Simulation summary

1. AuRhSe2 in P6_3/mmc, hexagonal: DFT-HSE06 calculated energy gap 0.85 eV
2. Mg3Zn3S2Se4 in Cm, monoclinic: DFT-PBEsol calculated energy gap 1.89 eV